Compound, Symmetry, System, Method, Result
Sr2MgGa3Al4, "C222, orthorhombic", "Si_Ga defect (5-fold site), substituted fraction x = 1/9", r2SCAN+D3(BJ), density of states within about 0.4 eV of the Fermi level 0.245 states/eV per atom
LaNiO3, R-3c, -, r2SCAN+rVV10, density of states within about 0.4 eV of the Fermi level 0.276 states/eV per atom
BaCaCuO3, P-1, "Pb substituting for Ba, 1 in 6", SG4, density of states within about 0.4 eV of the Fermi level 0.133 states/eV per atom
Ag4CuIn, P3m1, "neutral Ag vacancy (site 4 of 4), 24-atom cell", MS0, density of states within about 0.4 eV of the Fermi level 0.288 states/eV per atom
Ge3Si7C2, P3m1, "Sb substituting for Ge (next to 1 Ge and 3 Si), 1 in 12", vdW-DF3-opt1, density of states within about 0.4 eV of the Fermi level 0.142 states/eV per atom
YPtSi, Pnma, "Zr substituting for Y, 1 in 8", r2SCAN, density of states within about 0.4 eV of the Fermi level 0.364 states/eV per atom
Hf3NbCN2, "I4mm, tetragonal", -, HISS, density of states within about 0.4 eV of the Fermi level 0.325 states/eV per atom
YFePd6, "P4/mmm, tetragonal", "neutral V_Y defect, supercell size: 32 atoms", HSE06, density of states within about 0.4 eV of the Fermi level 0.459 states/eV per atom; spin polarisation near the Fermi level -43.77 %; net spin moment of the cell 19.38 μB; largest spin moment on one atom 3.914 μB